Calculated properties

[DFT (r2SCAN)] SrCa(O2)2 in C2: volume = 13.8 Å³/atom